Simulation summary

| formula | space group | case | theory | remark | result | lab value |
|---|---|---|---|---|---|---|
| Sc3Zn2InO8 (scandium zinc indium oxide) | #8 | - | PBE | - | minimum first-shell distance around Zn 1.989 Å; maximum distance from Zn to its first-shell neighbors 2.067 Å | - |
| ScZnInO4 | R3m | - | PBEsol | - | cell volume per atom 12.6 Å3/atom | - |
| intermetallic LaPt5 | #191 | +1.6% uniaxial strain along [1-100], other dimensions held | optB88-vdW | - | theoretical band gap Eg 0.00 eV | unstrained LaPt5 (CaCu5 type, P6/mmm): band gap = 0 eV (a metal, no gap) |
| L12 CuPt3 | Pm-3m | - | PBE | - | cell volume per atom 14.8 Å3/atom | - |
| quartz (silicon(IV) oxide) | #154 | - | PBEsol | doubtful: it includes the strain energy of another functional's geometry | relative energy E_rel (reference: C2221 structure) -0.55 meV atom⁻¹ | - |
| wurtzite HgTe | P63mc | -1.5% biaxial strain in the (11-20) plane | Stillinger-Weber (force field) | - | lowest Γ-point phonon frequency excluding acoustic modes (imaginary reported as negative) 37.31 cm⁻¹ | - |
| intermetallic Mo3Ir | #223 | +2.4% biaxial strain in the (001) plane, other dimensions held | MACE-MPA-0 (machine-learned potential) | - | strain energy 26.77 meV atom⁻¹; average in-plane stress (tensile positive) 10.51 GPa | - |
| manganese monotelluride | #194 | - | PBEsol+SOC | - | net spin moment 0.00 μ_B/atom | - |